Computed values

| crystal | space group | system | functional | remark | work function [eV] |
|---|---|---|---|---|---|
| GaNi4Pt4 | - | (100)-oriented film, ca. 8 Å thick, in the ordered crystal's own setting, outermost Ni sites occupied by Co | DFT-PBEsol | - | 4.81 |
| YAgSn | P63mc | (10-10) surface, 4.0 Å film | DFT-r2SCAN | - | 4.02 |
| V4ZnGeC2 | P-6m2 | (11-20) surface, 7.3 Å film | r²SCAN+rVV10 | - | 4.04 |
| Sn2ZnNiPt2La3 | #38 | (110) surface plane, 7.8 Å thin film | vdW-DF2 | - | 3.23 |
| CaGa2Al | Pnma | (001) surface, 16.7 Å film | DFT-PBEsol | - | 3.85 |
| CuPdSc2 | #123 | (110) surface plane, 6.9 Å thin film | DFT-r2SCAN | - | 3.47 |
| Ti6CSb2 | Fm-3m | (111) surface, 19.1 Å film | HSE12s | - | 4.09 |
| MnSrSi | #129 | (100) surface plane, 5.9 Å thin film | DFT-r2SCAN | doubtful | 2.88 |
| SrTl3 | Pm-3m | (111) surface, 14.1 Å film | r²SCAN+SOC | - | 3.30 |
| AgY4La | #123 | (101) surface plane, 10.4 Å thin film | DFT-r2SCAN | - | 2.99 |
| CrNbN | #129 | (110) surface plane, 10.6 Å thin film | DFT-r2SCAN | - | 3.72 |
| In3RhCa3Ge2 | #189 | (10-10) surface plane, 12.7 Å thin film | DFT-r2SCAN | - | 3.14 |
| PtSeTe | P3m1 | (11-20) surface, 7.9 Å film | r²SCAN+SOC | - | 5.10 |
| VZr2S4Te2 | - | phosphorus substituting for tellurium (next to 2 V and 1 Zr) in a sheet, substituted fraction x = 1/6 | DFT-PBEsol | doubtful | 5.32 |
| Au2SnSb | R-3m | (11-20) surface, 8.1 Å film | DFT (LDA) | - | 4.54 |
| TiSTe | #10 | 2D sheet, 2 layers thick | DFT (LDA) | - | 5.22 |
| Ba2MgAu | R3m | (11-20) surface, 14.2 Å film | DFT-HSE06 | - | 2.69 |
| SnGaTi4 | #187 | (11-20) surface plane, 6.9 Å thin film | DFT-HSE06 | - | 4.40 |
| NiCuMg2Ge2 | - | (010)-oriented film, thickness ≈ 12 Å, indexed as {001} in the underlying tetragonal cell | DFT-r2SCAN | - | 3.66 |
| ZnPt3Ti2 | #12 | (100) surface plane, 8.2 Å thin film | SOGGA | - | 4.17 |
| TiHfGe | #139 | (001) surface plane, 14.7 Å thin film | DFT (LDA) | - | 3.65 |
| Ag8Y | #139 | (100) surface plane, 8.8 Å thin film | rev-vdW-DF2 | - | 4.55 |
| GaMg3 | #221 | (311) surface plane, 11.7 Å thin film | HISS | - | 3.67 |
| Sn2CuAu2Ni | #71 | (010) surface plane, 8.3 Å thin film | DFT-r2SCAN | - | 4.58 |